First-principles data

- tetragonal Al3 Ru2 [I4/mmm, #139], C at a vacancy trap on the Ru sublattice: r2SCAN+rVV10 on rescaled r2SCAN geometries (remark: not checked against measurements) log10 of the vacancies per host atom needed to trap half of the C (100 °C) -9.3, log10 of the vacancies per host atom needed to trap half of the C (400 °C) -5.4, log10 of the vacancies per host atom needed to trap half of the C (800 °C) -3.6